Fe2Co (space group No. 139) was studied in r2SCAN, where its a-axis lattice constant equals 2.831 angstrom, its c lattice constant equals 8.617 angstrom, its mass density equals 8.204 g/cc, its mean NN distance equals 2.447 angstrom, its shortest Co–neighbor distance in the first coordination shell equals 2.447 angstrom and its distance from Co to its farthest first-shell neighbor equals 2.447 angstrom.
Within PBEsol, LaAu3Ge (space group No. 8) is found to have an a-axis lattice constant of 7.279 angstrom, a b of 6.481 angstrom, a c lattice constant of 5.368 angstrom, a mass density of 12.75 g/cc, a mean NN distance of 2.653 angstrom and a lattice angle β of the conventional cell of 124.4 degrees.